Task: estimate the transition-state theory on rev-vdW-DF2//r²SCAN+rVV10 result for the reaction Mo(cht)(CO)3 → Mo(cht)(CO)2* + CO (Mo(cht)(CO)3 = tricarbonyl(cycloheptatriene)molybdenum) at a full inhibitor layer of ethanol (bound by EtOH + OH* → C2H5O* + H2O; 5.4 per nm²), less one molecule per cell, on OH-terminated amorphous Al2O3 (7.2 OH nm⁻²) (in-plane cell area 1.11 nm², pressure of the gas 10 Pa) (remark: not checked against measurements; from a constrained structure, not a true saddle; one patch of a glass that a learned potential made; the slab has a lower form; with estimated vibrations).
Answer: log10 of the forward rate constant from the adsorbed state (s⁻¹) at 250 °C -20.8

Q: What does transition-state theory on rev-vdW-DF2//r²SCAN+rVV10 give for the reaction [C5H7O2]* + Mo(NMe2)4 → NMe2* + [C5H7O2]Mo(NMe2)3* (Mo(NMe2)4 = tetrakis(dimethylamido)molybdenum) at a full inhibitor layer of acetylacetone (enol) (bound by Hacac → C5H7O2* + ½ H2; 2.7 per nm²) on bare W(110) (1.48 nm² cell, gas at 10 Pa) (remark: not checked against measurements; from a constrained structure, not a true saddle; with estimated vibrations)?
A: The log10 of the forward rate constant from the adsorbed state (s⁻¹) at 250 °C is -34.0.

Q: What does transition-state theory on rev-vdW-DF2//r²SCAN+rVV10 give for the reaction Ta(NMe2)5 → Ta(NMe2)4* + NMe2* (Ta(NMe2)5 = pentakis(dimethylamido)tantalum) at a full inhibitor layer of bis(dimethylamino)dimethylsilane (bound by SiMe2(NMe2)2 → SiC6H17N2* + ½ H2; 1.9 per nm²), less one molecule per cell, on bare ruthenium(0001) (in-plane cell area 1.57 nm², pressure of the gas 10 Pa) (remark: not checked against measurements; an unconfirmed saddle; the inhibitors move aside, over an unknown barrier; with estimated vibrations)?
A: The log10 of the forward rate constant from the adsorbed state (s⁻¹) at 250 °C is -1.6.

Task: estimate the transition-state theory on rev-vdW-DF2//r²SCAN+rVV10 result for the reaction Hf(NEtMe)4 → HfC12H32N4(H)* (in which the surface's O-H bond parts, with what it took from the surface in brackets; Hf(NEtMe)4 = tetrakis(ethylmethylamido)hafnium) at a full inhibitor layer of acetylacetone (enol) (bound by Hacac + OH* → C5H7O2* + H2O; 3.3 per nm²), less one molecule per cell, on amorphous HfO2 with 6.7 OH per nm² (1.19 nm² cell, gas at 10 Pa) (remark: not checked against measurements; crowded by its periodic images; one patch of a glass that a learned potential made; with estimated vibrations).
Answer: log10 of the forward rate constant from the adsorbed state (s⁻¹) at 250 °C -0.8

Task: estimate the transition-state theory on rev-vdW-DF2//r²SCAN+rVV10 result for the reaction [C2H3O2]* + AlMe3 → Me* + [C2H3O2]AlMe2 (AlMe3 = trimethylaluminium) at a full inhibitor layer of acetic acid (bound by AcOH + OH* → C2H3O2* + H2O; 3.4 per nm²), less one molecule per cell, on OH-terminated amorphous SiO2 (4.1 OH nm⁻²) (in-plane cell area 1.45 nm², pressure of the gas 10 Pa) (remark: not checked against measurements; from a constrained structure, not a true saddle; one patch of a glass that a learned potential made; the slab has a lower form; with estimated vibrations).
Answer: log10 of the forward rate constant from the adsorbed state (s⁻¹) at 250 °C 2.2

Q: What does transition-state theory on optB88-vdW//r²SCAN+rVV10 give for the reaction Mo(CO)6 → MoC6O6(NH2)* (in which the surface's Si-N bond parts, with what it took from the surface in brackets) at a full inhibitor layer of benzenethiol (bound by PhSH + NH2* → C6H5S* + NH3; 3.4 per nm²), less one molecule per cell, on amorphous Si3N4 with 4.3 NH2 and 4.3 NH per nm² (1.16 nm² cell, gas at 10 Pa) (remark: not checked against measurements; its edge-sharing tetrahedra may be unusually reactive; one patch of a glass that a learned potential made; the slab has a lower form; with estimated vibrations)?
A: The log10 of the forward rate constant from the adsorbed state (s⁻¹) at 250 °C is -3.4.

Q: What does transition-state theory on optB88-vdW//r²SCAN+rVV10 give for the reaction Mo(C6H6)2 → C12H11Mo* + H* (by C-H scission) on amorphous WO3 slab with a surface OH density of 4.1 per nm², modeling the native oxide on tungsten (in-plane cell area 1.46 nm², pressure of the gas 10 Pa) (remark: r2SCAN+rVV10 missed its lab check on sticking probabilities; a higher saddle may lie on the way; a lower path may exist; an electron probably moves on adsorption; may be too low, as electrons probably enter the slab's coarsely sampled conduction band; one patch of a glass that a learned potential made; the adsorbed molecule is an ion; the path was followed in a higher electronic state; with estimated vibrations)?
A: The log10 of the forward rate constant from the adsorbed state (s⁻¹) at 250 °C is -3.3.

Task: estimate the transition-state theory on optB88-vdW//r²SCAN+rVV10 result for the reaction O-H* + Ru(tmm)(CO)3 → O-Ru(CO)3(tmm·H)* (Ru(tmm)(CO)3 = tricarbonyl(trimethylenemethane)ruthenium) on 4H-SiC(0001) with each outermost Si atom capped by a single OH (in-plane cell area 0.98 nm², pressure of the gas 10 Pa) (remark: r2SCAN+rVV10 missed its lab check on sticking probabilities; on the hexagonally stacked one of this polytype's two terraces; with estimated vibrations).
Answer: log10 of the forward rate constant from the adsorbed state (s⁻¹) at 250 °C -4.7